pseudobrookite magnesium dititanate by PBE+D3 -> elastic constant C33 250 GPa, elastic constant C44 76.6 GPa, elastic constant C66 50.6 GPa